Within PBE0-D3(BJ), the gas-phase reaction SiMe3Br → SiMe3 + Br is found to have a R(Si-Br_LG) in the reactant, LG = leaving group of 2.248 Å, a total Wiberg-Mayer bond index to the leaving ligand of 0.88, a relaxed force constant of the cleaved bond, before cleavage of 203 N/m, a net charge on the dissociating ligand in the undissociated reactant from Bader analysis of -0.74 e and an electronic dissociation energy to unrelaxed fragments of 431 kJ mol⁻¹. Within PBE0-D3(BJ), the gas-phase reaction SiBr → Si + Br is found to have a R(Si-Br_LG) in the reactant, LG = leaving group of 2.229 Å, a total Wiberg-Mayer bond index to the leaving ligand of 1.27, a relaxed force constant of the cleaved bond, before cleavage of 215 N/m, a net charge on the dissociating ligand in the undissociated reactant from Bader analysis of -0.69 e and an electronic dissociation energy to unrelaxed fragments of 380 kJ mol⁻¹.